Calculated properties

Q: What does rev-vdW-DF2 give for the Al(N(CH3)2)F fragment adsorbed on the (110) surface of NiAl terminated by both aluminum and nickel?
A: The shortest adsorbate-to-substrate Al–Ni bond distance is 2.44 Å, the nearest-neighbor distance from adsorbate Al to surface Al is 2.72 Å, the shortest adsorbate-to-substrate N–Al bond distance is 2.06 Å, the adsorbate Al–N bond length is 1.93 Å, the adsorbate C–N bond length is 1.48 Å and the adsorbate Al–F bond length is 1.68 Å.